Computed values

| formula | space group | theory | ⟨V<sub>Bader</sub>⟩(Ca) [Å³] | ⟨V<sub>Bader</sub>⟩(Fe) [Å³] | ⟨V<sub>Bader</sub>⟩(Mo) [Å³] | ⟨V<sub>Bader</sub>⟩(O) [Å³] |
|---|---|---|---|---|---|---|
| Ca<sub>3</sub>Fe<sub>4</sub>Mo<sub>6</sub>O<sub>24</sub> | P-1, no. 2 | r2SCAN+U | 12.9 | 9.9 | 11.1 | 16.2 |